DFT results

Within PBEsol on HSE06 geometries, a tungsten-for-hafnium substitution (W_Hf) in ordered Hf0.5Zr0.5O2 (Pc, no. 7) (polar orthorhombic phase, Hf and Zr in alternate (001) planes, charge 0, spin 1, about C1 symmetry, nucleus: Zr with 7 O at 2.04 to 2.26 Å, 3.44 Å from the atom with the most spin) is found to have a net spin on the atom (in its Voronoi cell) of 0.010 electrons.
Within PBEsol on HSE06 geometries, a hydrogen interstitial adjacent to a phosphorus vacancy (H_i–V_P) in zinc-blende gallium phosphide (F-43m, no. 216) (charge +1, spin 1/2, about Cs symmetry, nucleus: Ga with 1 H at 1.60 Å and 3 P at 2.35 to 2.36 Å, 3.91 Å from the atom with the most spin) (remark: this charge is never the stable one) is found to have a net spin on the atom (in its Voronoi cell) of 0.036 electrons.
Within PBEsol on HSE06 geometries, a lithium-for-gallium substitution adjacent to an iron-for-gallium substitution (Li_Ga–Fe_Ga) in monoclinic gallium oxide (charge -2, spin 5/2, on the Ga site with 6 O at a mean 2.00 Å and the Ga site with 6 O at a mean 2.00 Å, about C1 symmetry, nucleus: Fe with 6 O at 1.86 to 2.24 Å, part of the defect and with the most spin) is found to have a net spin on the atom (in its Voronoi cell) of 4.017 electrons.
An oxygen vacancy adjacent to a fluorine-for-oxygen substitution (V_O–F_O) in zircon (ZrSiO4) (charge 0, spin 1/2, about Cs symmetry, nucleus: Zr with 6 O at 2.11 to 2.27 Å and 1 F at 2.28 Å, 3.07 Å from the atom with the most spin) was studied in hybrid DFT (HSE06) (remark: this charge is never the stable one), where its net spin on the atom (in its Voronoi cell) equals 0.235 electrons, its net s spin on the atom (in its PAW sphere) equals 0.028 electrons, its net p spin on the atom (in its PAW sphere) equals 0.004 electrons, its net d spin on the atom (in its PAW sphere) equals 0.147 electrons and its net f spin on the atom (in its PAW sphere) equals 0.001 electrons.
Within DD-PBE0 on HSE06 geometries, an iron-for-silicon substitution (Fe_Si) in 3C-silicon carbide (3C polytype, charge +2, spin 1, about Td symmetry, nucleus: Fe with 4 C at 1.91 Å, part of the defect and with the most spin) (remark: may be spin-contaminated) is found to have a net spin on the atom (in its Voronoi cell) of 2.450 electrons.
An oxygen vacancy adjacent to a strontium-for-hafnium substitution (V_O–Sr_Hf) in baddeleyite-type hafnium oxide (charge -1, spin 1/2, on the O site with 3 Hf at a mean 2.08 Å, about C1 symmetry, nucleus: Hf with 6 O at 1.98 to 2.24 Å, 3.56 Å from the atom with the most spin) was studied in PBEsol on HSE06 geometries, where its net spin on the atom (in its Voronoi cell) equals 0.216 electrons.
Within r2SCAN on HSE06 geometries, the tin–vacancy pair (V_C–Sn_C) in cubic diamond (carbon) (charge -1, spin 1/2, about C2h symmetry, nucleus: Sn with 6 C at 2.08 to 2.09 Å, part of the defect, 2.09 Å from the atom with the most spin) is found to have a net spin on the atom (in its Voronoi cell) of 0.005 electrons.
Within hybrid DFT (HSE06), C on O's site next to Mg on Zr's site in monoclinic ZrO2 (P21/c) (charge 0, spin 1, on the O site with 3 Zr at a mean 2.09 Å, about C1 symmetry, nucleus: Mg with 6 O at 2.00 to 2.34 Å and 1 C at 2.40 Å, part of the defect, 2.4 Å from the atom with the most spin) is found to have a net spin on the atom (in its Voronoi cell) of 0.022 electrons, a net s spin on the atom (in its PAW sphere) of -0.001 electrons, a net p spin on the atom (in its PAW sphere) of 0.002 electrons and a net d spin on the atom (in its PAW sphere) of 0.002 electrons.